{"formula": "amorphous InZnO_x (In/Zn = 1/1)", "case": "O atom (bonded to 4 Zn; 3.12 Å from the defect) at an O vacancy (charge 0; the missing O was bonded to 3 In and 1 Zn; nearest metals Zn at 1.9 Å, In at 2.1 Å, In at 2.2 Å, In at 2.7 Å and Zn at 3.3 Å)", "xc": "r2SCAN", "remark": "not checked against measurements; a learned potential made the glass; the structure isn't a minimum in HSE06; it may ionize in a larger cell; with the core hole its sign may differ", "initial-state contribution to the O 1s binding energy shift from the average over O atoms in the defect-free film [eV]": -0.09, "ΔE_B(O 1s, initial state) with respect to the same site in the defect-free cell [eV]": 0.16}
{"formula": "InGaZnO4 in a low-density amorphous state at 4.75 g/cm³", "case": "O atom (bonded to 3 In; to 4 In without the defect; 2.93 Å from the defect) at an O vacancy (charge 0; the missing O was bonded to 3 In; nearest metals In at 1.9 Å, In at 2.0 Å, In at 3.0 Å, Zn at 3.3 Å and In at 3.6 Å)", "xc": "r2SCAN", "remark": "not checked against measurements; a learned potential made the glass; with the core hole its sign may differ", "initial-state contribution to the O 1s binding energy shift from the average over O atoms in the defect-free film [eV]": 0.03, "ΔE_B(O 1s, initial state) with respect to the same site in the defect-free cell [eV]": -0.09}
{"formula": "a-InGaZnO (In:Ga:Zn = 1:3:2)", "case": "O atom (bonded to 1 In, 1 Ga and 1 Zn; 3.05 Å from the defect) at an O vacancy (charge +2; the missing O was bonded to 1 In, 1 Ga and 1 Zn; nearest metals Zn at 2.4 Å, In at 2.5 Å, Ga at 2.8 Å, Zn at 3.1 Å and Zn at 3.3 Å)", "xc": "r2SCAN", "remark": "not checked against measurements; a learned potential made the glass; without the cell's charged background, about 0.2 eV higher per unit of positive charge; with the core hole its sign may differ", "initial-state contribution to the O 1s binding energy shift from the average over O atoms in the defect-free film [eV]": -0.06, "ΔE_B(O 1s, initial state) with respect to the same site in the defect-free cell [eV]": 0.01}
{"formula": "a-InGaZnO (In:Ga:Zn = 2:3:1)", "case": "O atom (bonded to 1 In, 1 Ga and 1 Zn; to 2 In, 1 Ga and 1 Zn without the defect; 2.98 Å from the defect) at an O vacancy (charge 0; the missing O was bonded to 1 In, 1 Ga and 1 Zn; nearest metals Ga at 1.4 Å, Zn at 2.0 Å, In at 2.0 Å, In at 3.3 Å and Zn at 3.4 Å)", "xc": "r2SCAN", "remark": "not checked against measurements; a learned potential made the glass; with the core hole its sign may differ", "initial-state contribution to the O 1s binding energy shift from the average over O atoms in the defect-free film [eV]": -0.47, "ΔE_B(O 1s, initial state) with respect to the same site in the defect-free cell [eV]": -0.13}
{"formula": "a-InGaZnO (In:Ga:Zn = 1:1:2)", "case": "O atom (bonded to 1 In and 3 Zn; 3.59 Å from the defect) at an O vacancy holding one H (charge +1; as H on metal; the missing O was bonded to 1 In, 1 Ga and 2 Zn; nearest metals Zn at 1.9 Å, Ga at 1.9 Å, In at 2.2 Å, Zn at 2.4 Å and In at 3.4 Å)", "xc": "r2SCAN", "remark": "not checked against measurements; a learned potential made the glass; without the cell's charged background, about 0.2 eV higher per unit of positive charge; with the core hole its sign may differ", "initial-state contribution to the O 1s binding energy shift from the average over O atoms in the defect-free film [eV]": -0.19, "ΔE_B(O 1s, initial state) with respect to the same site in the defect-free cell [eV]": 0.00}
{"formula": "a-InGaZnO (In:Ga:Zn = 1:4:1)", "case": "O atom (bonded to 2 Ga and 1 Zn; 3.07 Å from the defect) at an O vacancy holding one H (charge -1; as H on metal; the missing O was bonded to 3 Ga; nearest metals Ga at 1.8 Å, Ga at 2.2 Å, Ga at 2.4 Å, Ga at 2.8 Å and Zn at 3.2 Å)", "xc": "r2SCAN", "remark": "not checked against measurements; a learned potential made the glass; it may ionize in a larger cell; metals trap two of the electrons, and in HSE06 such forms are almost never as stable as charge +1; without the cell's charged background, about 0.2 eV higher per unit of positive charge; with the core hole its sign may differ", "initial-state contribution to the O 1s binding energy shift from the average over O atoms in the defect-free film [eV]": -0.37, "ΔE_B(O 1s, initial state) with respect to the same site in the defect-free cell [eV]": 0.08}
{"formula": "a-InGaZnO (In:Ga:Zn = 2:1:2)", "case": "O atom (bonded to 3 In and 1 Zn; 2.70 Å from the defect) at interstitial H (charge -1; as H on metal; nearest metals Zn at 1.7 Å, In at 1.8 Å, In at 2.4 Å, In at 3.1 Å and Zn at 3.6 Å)", "xc": "r2SCAN", "remark": "not checked against measurements; a learned potential made the glass; usually not the lowest form at this charge; without the cell's charged background, about 0.2 eV higher per unit of positive charge; with the core hole its sign may differ", "initial-state contribution to the O 1s binding energy shift from the average over O atoms in the defect-free film [eV]": 0.29, "ΔE_B(O 1s, initial state) with respect to the same site in the defect-free cell [eV]": 0.13}
{"formula": "a-InGaZnO (In:Ga:Zn = 3:1:2)", "case": "O atom (bonded to 3 In and 1 Zn; 3.05 Å from the defect) at an O vacancy (charge 0; the missing O was bonded to 3 In; nearest metals In at 1.3 Å, In at 1.9 Å, In at 2.6 Å, In at 3.6 Å and Zn at 3.8 Å)", "xc": "r2SCAN", "remark": "not checked against measurements; a learned potential made the glass; with the core hole its sign may differ", "initial-state contribution to the O 1s binding energy shift from the average over O atoms in the defect-free film [eV]": -0.04, "ΔE_B(O 1s, initial state) with respect to the same site in the defect-free cell [eV]": 0.05}
{"formula": "amorphous In-Ga-Zn oxide (In:Ga:Zn = 2:1:1)", "case": "O atom (bonded to 3 In and 1 Ga; 3.65 Å from the defect) at interstitial H (charge +1; as a hydroxyl; nearest metals In at 2.7 Å, In at 2.7 Å, In at 2.8 Å, In at 3.2 Å and Ga at 3.4 Å)", "xc": "r2SCAN", "remark": "not checked against measurements; a learned potential made the glass; without the cell's charged background, about 0.2 eV higher per unit of positive charge; with the core hole its sign may differ", "initial-state contribution to the O 1s binding energy shift from the average over O atoms in the defect-free film [eV]": 0.42, "ΔE_B(O 1s, initial state) with respect to the same site in the defect-free cell [eV]": 0.25}
{"formula": "amorphous In-Ga oxide (In:Ga = 1:5)", "case": "O atom (bonded to 3 Ga; 2.51 Å from the defect) at an O vacancy (charge +2; the missing O was bonded to 3 Ga; nearest metals Ga at 2.1 Å, Ga at 2.6 Å, Ga at 2.7 Å, Ga at 3.1 Å and Ga at 3.4 Å)", "xc": "r2SCAN", "remark": "not checked against measurements; a learned potential made the glass; includes a lasting rearrangement of the glass; without the cell's charged background, about 0.2 eV higher per unit of positive charge; with the core hole its sign may differ", "initial-state contribution to the O 1s binding energy shift from the average over O atoms in the defect-free film [eV]": 1.11, "ΔE_B(O 1s, initial state) with respect to the same site in the defect-free cell [eV]": 0.53}
{"formula": "a-InGaZnO (In:Ga:Zn = 2:1:3)", "case": "O atom (bonded to 2 In and 1 Zn; to 3 In and 1 Zn without the defect; 2.92 Å from the defect) at an O vacancy holding one H (charge -1; as H on metal; the missing O was bonded to 2 In and 2 Zn; nearest metals Zn at 1.9 Å, In at 1.9 Å, Zn at 2.3 Å, In at 2.6 Å and Zn at 3.7 Å)", "xc": "r2SCAN", "remark": "not checked against measurements; a learned potential made the glass; it may ionize in a larger cell; metals trap two of the electrons, and in HSE06 such forms are almost never as stable as charge +1; without the cell's charged background, about 0.2 eV higher per unit of positive charge; with the core hole its sign may differ", "initial-state contribution to the O 1s binding energy shift from the average over O atoms in the defect-free film [eV]": -0.35, "ΔE_B(O 1s, initial state) with respect to the same site in the defect-free cell [eV]": -0.17}
{"formula": "amorphous GaZnO_x (Ga/Zn = 2/1)", "case": "O atom (bonded to 3 Ga; to 3 Ga and 1 Zn without the defect; 3.17 Å from the defect) at interstitial H (charge -1; as H on metal; nearest metals Zn at 1.7 Å, Zn at 1.8 Å, Zn at 1.9 Å, Ga at 3.1 Å and Ga at 3.5 Å)", "xc": "r2SCAN", "remark": "not checked against measurements; a learned potential made the glass; usually not the lowest form at this charge; includes a lasting rearrangement of the glass; without the cell's charged background, about 0.2 eV higher per unit of positive charge; with the core hole its sign may differ", "initial-state contribution to the O 1s binding energy shift from the average over O atoms in the defect-free film [eV]": -0.28, "ΔE_B(O 1s, initial state) with respect to the same site in the defect-free cell [eV]": -0.34}
{"formula": "amorphous InGaO_x (In/Ga = 1/2)", "case": "O atom (bonded to 2 In and 1 Ga; 2.57 Å from the defect) at an O vacancy holding one H (charge +1; as H on metal; the missing O was bonded to 4 In; nearest metals In at 2.1 Å, In at 2.2 Å, In at 2.3 Å, Ga at 3.3 Å and In at 3.6 Å)", "xc": "r2SCAN", "remark": "not checked against measurements; a learned potential made the glass; without the cell's charged background, about 0.2 eV higher per unit of positive charge; with the core hole its sign may differ", "initial-state contribution to the O 1s binding energy shift from the average over O atoms in the defect-free film [eV]": -0.03, "ΔE_B(O 1s, initial state) with respect to the same site in the defect-free cell [eV]": -0.11}
{"formula": "a-InGaZnO (In:Ga:Zn = 1:1:4)", "case": "O atom (bonded to 1 In, 1 Ga and 1 Zn; 3.73 Å from the defect) at an O vacancy holding two H (charge +2; as one H on metal and a hydroxyl; the missing O was bonded to 1 Ga and 2 Zn; nearest metals Ga at 1.8 Å, Zn at 1.9 Å, Zn at 2.9 Å, Ga at 3.3 Å and Zn at 3.4 Å)", "xc": "r2SCAN", "remark": "not checked against measurements; a learned potential made the glass; without the cell's charged background, about 0.2 eV higher per unit of positive charge; with the core hole its sign may differ", "initial-state contribution to the O 1s binding energy shift from the average over O atoms in the defect-free film [eV]": -0.14, "ΔE_B(O 1s, initial state) with respect to the same site in the defect-free cell [eV]": 0.07}
{"formula": "a-InGaZnO (In:Ga:Zn = 3:1:1)", "case": "O atom (bonded to 3 In; to 4 In without the defect; 3.22 Å from the defect) at an O vacancy holding one H (charge +1; as H on metal; the missing O was bonded to 3 In and 1 Ga; nearest metals Ga at 2.0 Å, In at 2.3 Å, In at 2.4 Å, In at 2.5 Å and In at 2.9 Å)", "xc": "r2SCAN", "remark": "not checked against measurements; a learned potential made the glass; without the cell's charged background, about 0.2 eV higher per unit of positive charge; with the core hole its sign may differ", "initial-state contribution to the O 1s binding energy shift from the average over O atoms in the defect-free film [eV]": -0.52, "ΔE_B(O 1s, initial state) with respect to the same site in the defect-free cell [eV]": -0.03}
{"formula": "a-InGaZnO (In:Ga:Zn = 2:2:1)", "case": "O atom (bonded to 1 In, 2 Ga and 1 Zn; 3.44 Å from the defect) at interstitial H (charge +1; as a hydroxyl; nearest metals In at 2.3 Å, Ga at 2.6 Å, In at 2.6 Å, In at 2.7 Å and Ga at 2.9 Å)", "xc": "r2SCAN", "remark": "not checked against measurements; a learned potential made the glass; without the cell's charged background, about 0.2 eV higher per unit of positive charge; with the core hole its sign may differ", "initial-state contribution to the O 1s binding energy shift from the average over O atoms in the defect-free film [eV]": 0.20, "ΔE_B(O 1s, initial state) with respect to the same site in the defect-free cell [eV]": -0.01}
{"formula": "amorphous In-Zn oxide (In:Zn = 1:2)", "case": "O atom (neighbours Zn at 1.99 Å (which has 5 O), Zn at 2.00 Å (4 O), Zn at 2.01 Å (4 O), In at 2.15 Å (5 O); 2.54 Å from the defect) at interstitial H (charge -1; as H on metal; nearest metals Zn at 1.6 Å, Zn at 1.8 Å, Zn at 2.3 Å, Zn at 3.1 Å and In at 3.3 Å)", "xc": "r2SCAN", "remark": "not checked against measurements; a learned potential made the glass; usually not the lowest form at this charge; includes a lasting rearrangement of the glass; without the cell's charged background, about 0.2 eV higher per unit of positive charge; with the core hole its sign may differ", "initial-state contribution to the O 1s binding energy shift from the average over O atoms in the defect-free film [eV]": -0.40, "ΔE_B(O 1s, initial state) with respect to the same site in the defect-free cell [eV]": -0.47}
{"formula": "amorphous In-Ga-Zn oxide (In:Ga:Zn = 5:1:6)", "case": "O atom (of a hydroxyl; neighbours Zn at 2.10 Å (which has 4 O), In at 2.25 Å (6 O), In at 2.32 Å (6 O); H at 0.973 Å; 0.97 Å from the defect) at interstitial H (charge +1; as a hydroxyl; nearest metals Zn at 2.3 Å, Zn at 2.5 Å, In at 2.5 Å, In at 2.7 Å and In at 2.9 Å)", "xc": "r2SCAN", "remark": "not checked against measurements; a learned potential made the glass; without the cell's charged background, about 0.2 eV higher per unit of positive charge; with the core hole its sign may differ", "initial-state contribution to the O 1s binding energy shift from the average over O atoms in the defect-free film [eV]": 0.90, "ΔE_B(O 1s, initial state) with respect to the same site in the defect-free cell [eV]": 1.45}
{"formula": "amorphous In2O3", "case": "O atom (of a hydroxyl; neighbours In at 2.10 Å (which has 4 O), In at 2.13 Å (5 O); H at 0.983 Å; 0.98 Å from the defect) at interstitial H (charge +1; as a hydroxyl; nearest metals In at 2.7 Å, In at 2.8 Å, In at 3.1 Å, In at 3.2 Å and In at 3.2 Å)", "xc": "r2SCAN", "remark": "not checked against measurements; a learned potential made the glass; includes a lasting rearrangement of the glass; without the cell's charged background, about 0.2 eV higher per unit of positive charge; with the core hole its sign may differ", "initial-state contribution to the O 1s binding energy shift from the average over O atoms in the defect-free film [eV]": 1.12, "ΔE_B(O 1s, initial state) with respect to the same site in the defect-free cell [eV]": 1.13}
{"formula": "a-InGaZnO (In:Ga:Zn = 10:1:1)", "case": "O atom (bonded to 3 In; 2.78 Å from the defect) at an O vacancy holding one H (charge +1; as H on metal; the missing O was bonded to 3 In; nearest metals In at 2.1 Å, In at 2.2 Å, In at 2.3 Å, In at 3.5 Å and In at 3.8 Å)", "xc": "r2SCAN", "remark": "not checked against measurements; a learned potential made the glass; without the cell's charged background, about 0.2 eV higher per unit of positive charge; with the core hole its sign may differ", "initial-state contribution to the O 1s binding energy shift from the average over O atoms in the defect-free film [eV]": -0.12, "ΔE_B(O 1s, initial state) with respect to the same site in the defect-free cell [eV]": 0.18}
{"formula": "glassy Ga2O3", "case": "O atom (bonded to 3 Ga; 2.75 Å from the defect) at an O vacancy (charge 0; the missing O was bonded to 3 Ga; nearest metals Ga at 1.5 Å, Ga at 1.7 Å, Ga at 2.2 Å, Ga at 3.3 Å and Ga at 3.5 Å)", "xc": "r2SCAN", "remark": "not checked against measurements; a learned potential made the glass; with the core hole its sign may differ", "initial-state contribution to the O 1s binding energy shift from the average over O atoms in the defect-free film [eV]": 0.25, "ΔE_B(O 1s, initial state) with respect to the same site in the defect-free cell [eV]": 0.23}
{"formula": "amorphous In-Ga-Zn oxide (In:Ga:Zn = 4:2:3)", "case": "O atom (bonded to 2 Ga and 1 Zn; 3.93 Å from the defect) at interstitial H (charge -1; as a hydroxyl; nearest metals Ga at 2.4 Å, Zn at 2.6 Å, Zn at 2.8 Å, In at 2.9 Å and Ga at 3.0 Å)", "xc": "r2SCAN", "remark": "not checked against measurements; a learned potential made the glass; metals trap two of the electrons, and in HSE06 such forms are almost never as stable as charge +1; without the cell's charged background, about 0.2 eV higher per unit of positive charge; with the core hole its sign may differ", "initial-state contribution to the O 1s binding energy shift from the average over O atoms in the defect-free film [eV]": -0.19, "ΔE_B(O 1s, initial state) with respect to the same site in the defect-free cell [eV]": -0.07}
{"formula": "amorphous InZnO_x (In/Zn = 2/1)", "case": "O atom (bonded to 4 In; 3.12 Å from the defect) at interstitial H (charge -1; as a hydroxyl; nearest metals In at 2.5 Å, Zn at 2.6 Å, In at 2.7 Å, In at 2.9 Å and In at 2.9 Å)", "xc": "r2SCAN", "remark": "not checked against measurements; a learned potential made the glass; it may ionize in a larger cell; metals trap two of the electrons, and in HSE06 such forms are almost never as stable as charge +1; includes a lasting rearrangement of the glass; without the cell's charged background, about 0.2 eV higher per unit of positive charge; with the core hole its sign may differ", "initial-state contribution to the O 1s binding energy shift from the average over O atoms in the defect-free film [eV]": -0.15, "ΔE_B(O 1s, initial state) with respect to the same site in the defect-free cell [eV]": -0.64}
{"formula": "amorphous InZnO_x (In/Zn = 1/3)", "case": "O atom (bonded to 1 In and 3 Zn; 2.98 Å from the defect) at an O vacancy (charge 0; the missing O was bonded to 1 In and 3 Zn; nearest metals Zn at 1.7 Å, Zn at 1.9 Å, In at 2.2 Å, Zn at 2.4 Å and Zn at 3.1 Å)", "xc": "r2SCAN", "remark": "not checked against measurements; a learned potential made the glass; it may ionize in a larger cell; with the core hole its sign may differ", "initial-state contribution to the O 1s binding energy shift from the average over O atoms in the defect-free film [eV]": 0.30, "ΔE_B(O 1s, initial state) with respect to the same site in the defect-free cell [eV]": 0.09}